FrI₃Zn [Cmc2₁, orthorhombic], (010) slab, 14.7-Å-thick slab; HSEsol; computed Eg^dir 3.975 eV
L12 NbRu₃ [Pm3̄m, cubic], Pb-on-Nb substitution (Pb_Nb), site fraction 1/8; optB88-vdW; electronic DOS in a window of about ±0.4 eV centered on the Fermi energy 1.140 states/eV per atom
BiGaSr [Pnma, orthorhombic], neutral Bi vacancy (V_Bi), 24-atom supercell, elemental reference states; optB88-vdW (remark: doubtful: it includes the strain energy of another functional's geometry); E_f 1.5 eV
KLiO [Cmce, orthorhombic], (010) slab, 9.5-Å-thick slab; r²SCAN+D4; EA 1.9 eV
γ-CuTi-type AgTi, W-on-Ag substitution (W_Ag), site fraction 1/16; LDA; electronic DOS in a window of about ±0.4 eV centered on the Fermi energy 0.671 states/eV per atom
HfRu₄Zr₅ [P4/mmm, tetragonal], (110) slab, 4.6-Å-thick slab; TASK; vacuum work function 3.4 eV
CCoFeGe₂La₂ [Cm, monoclinic]; PBEsol; lowest zone-center optical phonon frequency (negative if imaginary) 95.63 cm^-1
Ge₂LaMgRh [I4̄m2, tetragonal], (100) slab, 12.5-Å-thick slab; HSE06; vacuum work function 3.6 eV
BaMn₂O₅Sr [P4/mmm, tetragonal]; PBEsol+DMFT (remark: not the ground state); maximum long-time d-shell magnetic moment in the paramagnetic phase 3.847 μ_B; largest unscreened (instantaneous) d-shell local moment 3.943 μ_B
PbCd2STe2 [P3m1], neutral S vacancy, 24-atom cell, from the pure elements; r²SCAN+rVV10 (remark: doubtful: it relaxed to a cell whose proportions differ from the given one's by over 8%); E_f 2.1 eV
NiScTi [P6̄2m, hexagonal], Hf-on-Ti substitution (Hf_Ti), site fraction 1/9; r²SCAN+rVV10; electronic DOS in a window of about ±0.4 eV centered on the Fermi energy 0.755 states/eV per atom
CoCu₂Ni₃ [P4mm, tetragonal], (110) slab, 3.5-Å-thick slab; r2SCAN (remark: doubtful); spin polarization P close to the Fermi level -54.63 %
K2NbSnO6 [Fm-3m], neutral Nb-on-Sn antisite, 40-atom cell; r2SCAN; electronic DOS in a window of about ±0.4 eV centered on the Fermi energy 0.416 states/eV per atom
MoPd₁₂ [Im3̄, cubic], neutral native Mo interstitial (Moᵢ), 26-atom supercell; LAK; electronic DOS in a window of about ±0.4 eV centered on the Fermi energy 0.908 states/eV per atom
Br₂FY [Immm, orthorhombic], two-dimensional structure, thickness of 4 layers; r²SCAN+D3(BJ); valence band maximum below the vacuum level 7.8 eV
Sr4YTe5 [I4/m], (110) surface, 7.2 Å film; r2SCAN; average distance from each atom to its closest neighbor 3.187 Å; slab thickness between the outermost nuclei 5.708 Å; shortest interatomic distance 3.148 Å
In4Al2P3Sb2As [R3]; r2SCAN; mean atomic volume 27 Å³ per atom
pentaniobium trisilicide [Fmmm, orthorhombic], Ge-on-Si substitution (Ge_Si) (9-fold site), site fraction 1/12; r²SCAN+SOC (remark: doubtful: it includes the strain energy of another functional's geometry); substitution energy E_sub 0.6 eV
CaSr₂Zn₉ [C2/m, monoclinic], neutral Zn vacancy (V_Zn) (site 1 of 3), 36-atom supercell; HSE06; electronic DOS in a window of about ±0.4 eV centered on the Fermi energy 0.396 states/eV per atom
Ir₂PdSc₄Zn [R3̄m, rhombohedral], Ga-on-Zn substitution (Ga_Zn), site fraction 1/4; HSE12s; electronic DOS in a window of about ±0.4 eV centered on the Fermi energy 0.417 states/eV per atom
Au₃Cu₂Zn₃ [P6̄2m, hexagonal]; PET-OMat-S (machine-learned potential); enthalpy of formation -0.1 eV atom⁻¹
Fr2HgF2Cl2 [I4/mmm]; PBEsol; computed Eg^dir 3.245 eV
Hf₂N₄TiZr [P4mm, tetragonal], S-on-N substitution (S_N) (next to 1 Hf, 1 Ti and 4 Zr), site fraction 1/16; PBEsol; electronic DOS in a window of about ±0.4 eV centered on the Fermi energy 0.368 states/eV per atom
Pt₇Sn [Fm3̄m, cubic], Ir-on-Pt substitution (Ir_Pt) (next to 12 Pt), site fraction 1/28; HSE12; electronic DOS in a window of about ±0.4 eV centered on the Fermi energy 0.648 states/eV per atom
HgMg₂Te₄Zn [Pm, monoclinic], I-on-Te substitution (I_Te) (next to 1 Hg, 1 Mg and 2 Zn), site fraction 1/16; PBEsol; computed widest gap in the density of states around EF 0.702 eV; computed energy gap between occupied and unoccupied states 0.000 eV
Ga₂IrSc [Cmcm, orthorhombic], (110) slab, 7.7-Å-thick slab; HSE06; computed energy band gap 0.0 eV
Cd₂S₃TeZn₂ [P3m1, trigonal], P-on-Te substitution (P_Te) (next to 1 Cd and 3 Zn), site fraction 1/6; vdW-DF (remark: doubtful); net magnetic moment of the simulation cell (spin only) 0.349 μ_B; highest spin magnetic moment among all atomic sites 0.102 μ_B
K₅LiSb₂ [R3̄m, rhombohedral]; BEEF-vdW; enthalpy of formation -0.4 eV atom⁻¹
Ca₃La₂ [R3̄m, rhombohedral]; r²SCAN+rVV10; electronic DOS in a window of about ±0.4 eV centered on the Fermi energy 1.258 states/eV per atom
Ga₁₂PtTb₄ [Im3̄m, cubic]; PBEsol; electronic DOS in a window of about ±0.4 eV centered on the Fermi energy 1.567 states/eV per atom; spin polarization P close to the Fermi level -84.58 %; highest spin magnetic moment among all atomic sites 5.894 μ_B
HfSe₈Ti₂V [P2/m, monoclinic], two-dimensional structure, 1L; HISS (remark: doubtful: this k-mesh is coarse for a metal); vacuum work function 6.5 eV
Al₆C₁₈Ta₂₃Ti [P31m, trigonal]; r²SCAN+SOC; electronic DOS in a window of about ±0.4 eV centered on the Fermi energy 0.295 states/eV per atom